Simulation summary

[PBEsol] NbPtAu [Cmcm]: elastic Debye temperature = 306.3 K
[SG4] Ti4Al3 [#176], (0001)-oriented surface, 6.7 Å thick: density of states within about 0.2 eV of the Fermi level = 1.249 states/eV per atom
[PET-OMat-S (machine-learned potential)] WCrFeAl [#216] (remark: without LO-TO splitting): highest zone-center phonon frequency = 345 cm⁻¹
[SevenNet-l3i5 (machine-learned potential)] Sc3CuZnCd2Si2 [#38]: bulk modulus = 93 GPa
[LDA] RbTe [#55], calcium-on-rubidium substitution (CaRb), 1 out of 16 (remark: doubtful: it includes the strain energy of another functional's geometry): substitution energy = -0.10 eV
[GW (G0W0@r²SCAN)] RhAsTe [#29]: calculated band gap = 1.06 eV
[DD-r²SCANH] TaVO5 [#62]: calculated widest gap near the Fermi level = 4.396 eV, calculated gap between filled and empty levels = 4.396 eV
[r²SCAN+D3(BJ)] ZnSnO3 [#160], 2D sheet, 1-layer (remark: doubtful): work function = 5.43 eV
[HSE06] Sn5Se6 [#12], (010)-oriented surface, 18.4 Å thick (remark: doubtful: it includes the strain energy of another functional's geometry): surface energy = 0.33 J/m²
[HSE06] SrPdF6 [#166], (11-20)-oriented surface, 3.6 Å thick: mean distance to the nearest neighbour = 1.983 Å, distance between the film's outermost nuclei = 2.566 Å, shortest distance between two atoms = 1.907 Å
[mBEEF] Hf4W2Al5Sn [C2], middle pair: density of states within about 0.4 eV of the Fermi level = 0.582 states/eV per atom
[r²SCAN+rVV10] MnFe2Pt2Ni5 [C2/m], neutral Pt vacancy, 30-atom cell, from the pure elements (remark: doubtful: it includes the strain energy of another functional's geometry): formation energy = 2.23 eV
[PET-MAD-S 1.6 (machine-learned potential)] Ti3NbC2N2 [R3m] (remark: without LO-TO splitting): highest zone-center phonon frequency = 636 cm⁻¹
[r²SCAN] Be2BO3F [#167], hydrogen-on-oxygen substitution (HO), 1 out of 18: net spin moment of the cell = 1 μB, largest spin moment on one atom = 0.042 μB
[HSE06] HfTi2Sb [#63], (110)-oriented surface, 7.6 Å thick (remark: doubtful: it includes the strain energy of another functional's geometry): surface energy = 2.12 J/m²
[r²SCAN+D3(BJ)-ATM] Mo7WN8 [C2/m] (remark: doubtful: it includes the strain energy of another functional's geometry): formation energy = -0.51 eV per atom